| compound | symmetry | system | method | lowest optical phonon at the zone centre (negative if imaginary) [cm⁻¹] |
|---|---|---|---|---|
| MgHg3STe3 | R3m | - | PET-OMat-S (machine-learned potential) | 16.52 |
| Sr₃Mg₂Ag₂P₄ | P3̄m1 | - | PET-MAD-S 1.6 (machine-learned potential) | 57.44 |
| C₂₀H₁₄F₄O₄ | P1̄ | at p = 1 GPa | rVV10 | 40.11 |
| MnFe₃Co₂Ni₂ | Amm2 | - | MEAM (force field) | 37.55 |
| Hf₂MnNi₂ | Immm | - | MACE-MPA-0 (machine-learned potential) | 79.90 |
| W₅S₈ | C2/m | - | PET-MAD-S 1.6 (machine-learned potential) | -80.44 |
| Sc₃Pt₂Ag | P4/mmm | - | DFT (PBEsol) | 63.03 |
| KSrAs | P4/nmm | - | PET-OMAD-S+D3(BJ) (machine-learned potential) | 32.80 |